DFT results

An N atom (bonded to 2 C and Sn, and to Mo of the surface; one of 2 alike) of intact adsorbed Sn(NMe2)4 on half-monolayer (2×1) phase of O in triply coordinated sites on Mo(110) (at a coverage of 0.89/nm²) was studied in r2SCAN on r2SCAN+rVV10 geometries, where its Bader charge on N in the ground state equals -1.21 e, its final-state Bader charge of N, including the core-hole charge equals -1.18 e, its core-hole-induced increase in the adsorbate's Bader electron count (overestimates CT) equals 0.51 and its initial-state ΔBE(N 1s) range across like atoms (max − min) equals 0.14 eV.
Interstitial H next to interstitial O in β-Si3N4 (space group P63/m) (charge +1) was studied in r2SCAN, where its q_Bader(N) for one atom 3.1 Å from the defect center equals -2.31 e, its q_Bader(N) for one atom 3.2 Å from the defect center equals -2.31 e, its q_Bader(N) for one atom 3.9 Å from the defect center equals -2.31 e, its q_Bader(N) for one atom 4.2 Å from the defect center equals -2.31 e and its q_Bader(N) for one atom 4.4 Å from the defect center equals -2.30 e.
An N atom (bonded to 2 H, and to 2 Rh of the surface) of intact adsorbed NH2 on clean Rh(111) (at a coverage of 1.01/nm²) was studied in r2SCAN on r2SCAN+rVV10 geometries, where its Bader charge on N in the ground state equals -1.09 e, its final-state Bader charge of N, including the core-hole charge equals -1.20 e and its core-hole-induced increase in the adsorbate's Bader electron count (overestimates CT) equals 0.67.
Within r2SCAN on r2SCAN+rVV10 geometries, an N atom (in C16H41HfN4; bonded to 2 C and Hf; N-C 1.46 Å, N-Hf 2.01 Å) of reacted Hf(NEt2)4 (turned into C16H41HfN4 (with H from the slab, on O)) on am-SiO2 with a surface OH concentration of 4.1 per nm² (at a coverage of 0.34/nm²) (remark: one small patch, and a learned potential made the glass; the surface is metastable, as it has a lower form; other products may be lower) is found to have a Bader charge on N in the ground state of -1.30 e, a final-state Bader charge of N, including the core-hole charge of -1.20 e and a core-hole-induced increase in the adsorbate's Bader electron count (overestimates CT) of 0.07.
An N atom (bonded to 2 C and Zr) of intact adsorbed Zr(NMe2)4 on clean Ru(0001) (at a coverage of 0.99/nm²) was studied in r2SCAN on r2SCAN+rVV10 geometries, where its Bader charge on N in the ground state equals -1.30 e.
An N atom (bonded to 2 H, and to Ti of the surface) of intact adsorbed NH2 on TiN(111) slab capped by a complete O plane in place of the next N plane, with one O–H bond per three capping O atoms (at a coverage of 1.08/nm²) was studied in r2SCAN on r2SCAN+rVV10 geometries (remark: an idealized termination; at best metastable, as a reacted form is lower; a bond of the surface opens), where its Bader charge on N in the ground state equals -1.34 e.
An N atom (bonded to 3 Si, and to Al of the surface) of intact adsorbed trisilylamine on bare α-Al2O3(0001) (coverage 0.73 per nm²) was studied in r2SCAN on r2SCAN+rVV10 geometries (remark: at best metastable, as a reacted form is lower), where its Bader charge on N in the ground state equals -2.34 e, its final-state Bader charge of N, including the core-hole charge equals -1.76 e and its core-hole-induced increase in the adsorbate's Bader electron count (overestimates CT) equals 0.15.
An N atom (bonded to 2 C and Al) of intact adsorbed Al(NMe2)3 on bare Si(100), with buckled dimers (p(2×2)) (coverage 0.85 per nm²) was studied in r2SCAN on r2SCAN+rVV10 geometries, where its Bader charge on N in the ground state equals -1.52 e, its final-state Bader charge of N, including the core-hole charge equals -1.31 e and its core-hole-induced increase in the adsorbate's Bader electron count (overestimates CT) equals 0.28.
A surface N atom (bonded to 5 Ta; 0.6 Å below the surface's top heavy atom; one of 12 alike) of clean, distorted cubic TaN(100) surface was studied in r2SCAN on r2SCAN+rVV10 geometries (remark: the thin slab distorts; the surface is metastable, as it has a lower form), where its Bader charge on N in the ground state equals -1.73 e, its final-state Bader charge of N, including the core-hole charge equals -1.45 e and its initial-state ΔBE(N 1s) range across like atoms (max − min) equals 0.26 eV.
Within r2SCAN, an interstitial W atom in wurtzite GaN (space group P63mc) (charge state +4) is found to have a q_Bader(N) for one atom 1.8 Å from the defect center of -1.36 e, a mean Bader charge per atom for 4 N atoms lying 2.2 Å from the defect center of -1.59 e, a q_Bader(Ga) for one atom 2.4 Å from the defect center of 1.47 e, a mean Bader charge per atom for 3 Ga atoms lying 2.6 Å from the defect center of 1.57 e, a q_Bader(Ga) for one atom 2.7 Å from the defect center of 1.56 e and a q_Bader(N) for one atom 2.8 Å from the defect center of -1.61 e.
Within r2SCAN on r2SCAN+rVV10 geometries, an N atom (bonded to 2 C and Hf; accepting an H bond from O) of intact adsorbed Hf(NEtMe)4 on hydroxylated (-111) surface of monoclinic HfO2 with 2.3 terminal and 2.3 bridging OH groups per nm² (at a coverage of 0.76/nm²) is found to have a Bader charge on N in the ground state of -1.26 e, a final-state Bader charge of N, including the core-hole charge of -1.19 e and a core-hole-induced increase in the adsorbate's Bader electron count (overestimates CT) of 0.18.
An N atom (bonded to 2 C and Si, and to Ga of the surface; one of 2 alike) of intact adsorbed SiH(NMe2)3 on bare non-crystalline InGaZnO4 (at a coverage of 0.86/nm²) was studied in r2SCAN on r2SCAN+rVV10 geometries (remark: one small patch, and a learned potential made the glass; at best metastable, as a reacted form is lower; a bond of the surface opens), where its Bader charge on N in the ground state equals -1.40 e, its final-state Bader charge of N, including the core-hole charge equals -1.27 e, its core-hole-induced increase in the adsorbate's Bader electron count (overestimates CT) equals 0.25 and its initial-state ΔBE(N 1s) range across like atoms (max − min) equals 0.16 eV.
Within r2SCAN, a vacancy of O next to interstitial H in Si2N2O (space group Cmc21) (charge -1, atom: N with 3 Si at 1.69 to 2.02 Å, 2.6 Å from the defect) is found to have a ground-state Bader charge of N of -2.26 e and a Bader charge difference Δq of N (defective minus pristine crystal) of 0.05 e.
Within r2SCAN, P on Al's site in wurtzite AlN (space group P63mc) (charge -2) is found to have a mean Bader charge per atom for 2 N atoms lying 1.8 Å from the defect center of -2.24 e, a mean Bader charge per atom for 2 Al atoms lying 2.5 Å from the defect center of 2.40 e, a q_Bader(N) for one atom 2.6 Å from the defect center of -2.35 e, a q_Bader(N) for one atom 2.9 Å from the defect center of -2.31 e, a mean Bader charge per atom for 2 Al atoms lying 2.9 Å from the defect center of 2.39 e and a mean Bader charge per atom for 2 Al atoms lying 3.1 Å from the defect center of 2.40 e.
Interstitial N in HfZrO4 (space group Pc) (polar orthorhombic phase, Hf and Zr in alternate (001) planes, charge -1, on the O site with 2 Zr at 2.04 to 2.16 Å and 1 Hf at 2.13 Å, atom: N with 1 O at 1.48 Å, 2 Zr at 2.09 to 2.19 Å and 1 Hf at 2.15 Å, part of the defect) was studied in r2SCAN, where its ground-state Bader charge of N equals -0.92 e.
An N atom (in C6H17N3Si; bonded to 2 C and Si, and to W of the surface; N-C 1.47 to 1.48 Å, N-Si 1.85 Å, N-surface W 2.31 Å) of reacted SiH(NMe2)3 (split into C6H18N3Si (on W) and H (on W)) on clean W(110) (at a coverage of 0.88/nm²) was studied in r2SCAN on r2SCAN+rVV10 geometries (remark: other products may be lower), where its Bader charge on N in the ground state equals -1.49 e, its final-state Bader charge of N, including the core-hole charge equals -1.31 e and its core-hole-induced increase in the adsorbate's Bader electron count (overestimates CT) equals 0.61.